Computed values

* HfTiNb2Co2Si4 (Cm): r2SCAN density of states within about 0.4 eV of the Fermi level 0.561 states/eV per atom, energy of mixing from HfNbCoSi2 and TiNbCoSi2 in the C2/m structure 3.898 meV/atom
* PuSb (Fm-3m), (001) surface, 6.2 Å film: r2SCAN work function 4.19 eV
* Pd6Ga8Al(10-11) (R-3), 11.7 Å thick layer: HISS work function 4.40 eV
* Nb3MoCN2 (Immm), (100) surface, 10.9 Å film: MVS density of states within about 0.2 eV of the Fermi level 0.393 states/eV per atom
* CaYPd4Ga2 (P-6m2), neutral vacant calcium site, 32 atoms/cell: r2SCAN density of states within about 0.4 eV of the Fermi level 0.459 states/eV per atom
* AuAgIn (P3m1), indium-site lead (site 4 of 4), 1/16 substitution: r2SCAN+SOC (remark: doubtful: it includes the strain energy of another functional's geometry) substitution energy 0.58 eV
* Sr9In3O2 (P-3m1), neutral In vacancy (site 1 of 2), 28-atom cell, from the pure elements: r2SCAN defect formation energy 2.08 eV
* Ti2Ni3Si4 (Cmce): PET-OMat-S (machine-learned potential) lowest optical phonon at the zone centre (negative if imaginary) 71.06 cm⁻¹